Task: estimate the r2SCAN meta-GGA result for a neutral Fe monovacancy (V$_{\mathrm{Fe}}$) (site 2 of 3) in Mn$_{2}$Fe$_{3}$Ga$_{3}$ [No. 47] (32-atom cell) (remark: doubtful).
Answer: total spin moment per cell 52.97 μB

Q: What does BLYP give for a neutral O vacancy (1-fold site) in BaScV2O8 [P-3m1] (36-atom cell, from the pure elements) (remark: doubtful: it includes the strain energy of another functional's geometry)?
A: The formation energy E$_{f}$ is -0.8 eV.

Task: estimate the HSE06 hybrid DFT result for KAg$_{2}$VO$_{4}$ (100) [No. 121] (8.7 Å film).
Answer: mean nearest-neighbour distance 1.983 Å, geometric slab thickness excluding atomic radii 7.652 Å and minimum interatomic distance 1.689 Å

Task: estimate the PET-OMat-S (machine-learned potential) result for MnPd$_{4}$ [No. 87] (remark: not the ground state).
Answer: average volume per atom 15 Å3/atom